Computed values

Formula; Case; Theory; Remark; Initial-state O 1s binding-energy shift (relative to its element's mean in the defect-free film) [eV]; Initial-state O 1s binding-energy shift (relative to the same atom without the defect) [eV]
low-density amorphous structure of InGaZnO₄ at 5.53 grams per cubic centimetre; "O atom (bonded to 4 In; 3.71 Å from the defect) at interstitial H (charge +1; as a hydroxyl; nearest metals In at 2.6 Å, Zn at 2.7 Å, In at 2.8 Å, Ga at 3.0 Å and In at 3.1 Å)"; r2SCAN; "not checked against measurements; a learned potential made the glass; without the cell's charged background, about 0.2 eV higher per unit of positive charge; with the core hole its sign may differ"; -0.11; 0.11